Calculated properties

[PET-MAD, by classical dynamics] tetragonal Ir5Mg2B2As [P4/mbm], temperature: 1600: mean linear thermal expansion coefficient from 300 to 1600 K by molecular dynamics with a universal interatomic potential = 13.6 10⁻⁶/K